DFT-PBEsol predicts that the (0001) surface of CoAl3 (P63/mmc) (15.0 Å film) has a theoretical energy gap of 0.0 eV.
optB88-vdW gives the (100) surface plane of TiBa<sub>2</sub>Se<sub>4</sub> (I4/mmm) (12.3-Å-thick slab) (remark: doubtful: the gap is so narrow that the bands may be crossed or inverted) a theoretical energy gap of 0.1 eV.
DFT (LDA) gives ordered Zn<sub>0.5</sub>Cd<sub>0.5</sub>Se<sub>2</sub> (P2<sub>1</sub>/c) a theoretical energy gap of 0.5 eV.
LDA+SOC gives a slab cut parallel to the (0001) plane of CoIr<sub>4</sub> (parent-cubic {111} orientation, thickness of about 11 Å, with replacement of the outermost iridium by ruthenium) a theoretical energy gap of 0.0 eV.
hybrid DFT (HSE06) gives the (11-20) surface plane of Ru<sub>4</sub>WTi<sub>3</sub> (R-3m) (4.3-Å-thick slab) a theoretical energy gap of 0.0 eV.
HSEsol gives the (110) surface plane of Ni<sub>2</sub>PtCo (P4mm) (7.4-Å-thick slab) a theoretical energy gap of 0.0 eV.
MS-B86bl gives a two-dimensional crystal of PtSn<sub>2</sub>S<sub>5</sub>Se (Cm) (2L) a theoretical energy gap of 1.6 eV.
hybrid DFT (HSE06) predicts that Li2BrI (Cm) has a theoretical energy gap of 5.3 eV.
hybrid DFT (HSE06) predicts that Cu<sub>10</sub>Ag<sub>4</sub>PtNi (Pm) has a theoretical energy gap of 0.0 eV.
hybrid DFT (HSE06) predicts that the (100) surface plane of BiPd<sub>3</sub> (Pmma) (21.1-Å-thick slab) has a theoretical energy gap of 0.0 eV.
SCAN+rVV10 predicts that AgCuRu<sub>6</sub>Ti<sub>8</sub> (Fmm2) has a theoretical energy gap of 0.0 eV.
hybrid DFT (HSE06) predicts that a slab cut parallel to the (101) plane of Ga<sub>2</sub>Co<sub>4</sub>Mn<sub>2</sub>C (around 8 Å in thickness, indices relative to the ordered structure's axes, outermost Co exchanged for Ni) has a theoretical energy gap of 0.0 eV.